Simulation summary

We ran DFT-r2SCAN on an added Cd atom in RhSi (Pnma) (having taken the site of one Rh, which it pushed off) and found that its Cd Bader charge is 0.42 e, its local magnetic moment on Cd is 0 μB, its defect relaxation volume is 26.7 Å^3, its minimum Cd-Si distance is 2.55 Å and its minimum Cd-Rh distance is 2.66 Å.